{"formula": "amorphous InGaZnO4 of low density (5.53 g/cm³)", "case": "O atom (bonded to 1 In, 1 Ga and 1 Zn at 1.85 to 2.06 Å), defect-free, quenched sample 4", "xc": "LAK on r2SCAN geometries", "remark": "such values missed their lab check; a learned potential made the glass", "C_Q (e²qQ/h) of ¹⁷O [MHz]": 4.46}